Calculations on Nb4TeS7 [P3m1, no. 156] (under +1.12% shear between [11-20] and [0001]) with SCAN+rVV10 yield a DOS within ~0.4 eV of EF of 0.517 states/eV per atom.
With r²SCAN, we obtain for Ti2Mo3 [C2/m, no. 12] a calculated band gap Eg of 0.0 eV.